First-principles data

We ran BEEF-vdW on a neutral Pd(i) center in NaLuPd6O8 in Pm-3 (32-atom supercell, referenced to the pure elements) and found that its defect formation energy is 3.73 eV.